Simulation summary

Task: estimate the revPBE result for MgB₂Si₂ (space group Pnnm).
Answer: DOS within ~0.4 eV of EF 0.276 states/eV per atom

Task: estimate the PBEsol result for the neutral Cd_Pb defect in CdPbTe₂ (space group R-3m) (28-atom cell) (remark: doubtful).
Answer: DOS within ~0.4 eV of EF 0.145 states/eV per atom

Q: What does BLYP give for Cu substituting for Ru in C15 LaRu2 (space group Fd-3m) (1 in 16)?
A: The DOS within ~0.4 eV of EF is 1.269 states/eV per atom.

Q: What does r2SCAN give for Ta substituting for Nb in NbW2Mo (space group Pmmm) (12.5% Ta)?
A: The DOS within ~0.4 eV of EF is 0.434 states/eV per atom.

Task: estimate the LAK result for hexagonal rhenium diboride (space group P6₃/mmc).
Answer: DOS within ~0.4 eV of EF 0.211 states/eV per atom

Task: estimate the PBEsol result for the neutral V_Cu defect in AlCuRu (space group Fmmm) (24-atom cell).
Answer: DOS within ~0.4 eV of EF 0.623 states/eV per atom

Task: estimate the rVV10 result for Heusler InAu₂Lu.
Answer: DOS within ~0.4 eV of EF 0.376 states/eV per atom

Q: What does PBE+D3(BJ) give for NbSe2 (space group P63/mmc)?
A: The DOS within ~0.4 eV of EF is 0.595 states/eV per atom.

Q: What does r2SCAN give for Ti₇C₃N₄ (space group R3m)?
A: The DOS within ~0.4 eV of EF is 0.310 states/eV per atom.

Q: What does PBEsol give for the Zr_Ta defect in TaTiSi₄ (space group F222) (25% Zr)?
A: The DOS within ~0.4 eV of EF is 0.264 states/eV per atom.

Q: What does PBE+D3(BJ) give for the neutral Cuᵢ defect in 1T-titanium diselenide (27-atom cell) (remark: doubtful)?
A: The DOS within ~0.4 eV of EF is 0.368 states/eV per atom.

Q: What does r2SCAN+rVV10 give for the neutral V_Si defect (8-fold site) in Al₈C₃Si₃ (space group P-1) (28-atom cell)?
A: The DOS within ~0.4 eV of EF is 0.225 states/eV per atom.